DFT results

DFT-HSE06 predicts that the Co$_{Al}$ defect in AlN (charge 0, spin 2, about Cs symmetry, nucleus: Al with 4 N at 1.88 to 1.90 Å, 3.09 Å from the atom with the most spin) (remark: the isotropic part lacks core polarization) has an isotropic ²⁷Al hyperfine coupling a of 1.45 MHz and an axial ²⁷Al hyperfine coupling b (A∥ = a + 2b) of 0.75 MHz.

PBEsol on HSE06 geometries gives F on O's site next to F on O's site in alpha-Al2O3 (space group R-3c) (charge +1, spin 1/2, about C2 symmetry, nucleus: Al with 4 O at 1.80 to 1.99 Å, with the most spin, mean of 2 alike) (remark: this charge is never the stable one; the isotropic part lacks core polarization) an isotropic ²⁷Al hyperfine coupling a of 593 MHz and an axial ²⁷Al hyperfine coupling b (A∥ = a + 2b) of 21.3 MHz.